DFT results

4H-carborundum, Ti substituting for Si neighboring N substituting for C, 4H polytype, charge 0, spin 1/2, on the hexagonal site of C and the quasi-cubic site of Si, about Cs symmetry, nucleus: C with 3 Si at 1.83 to 1.85 Å and 1 Ti at 2.02 Å, 2.02 Å from the atom with the most spin, mean of 2 alike by DD-PBE0 on HSE06 geometries → isotropic ¹³C hyperfine coupling constant -9.27 MHz, anisotropic ¹³C HFC A_aniso (A∥ = A_iso + 2A_aniso) 0.56 MHz, Voronoi atomic spin population ρ 0.000 electrons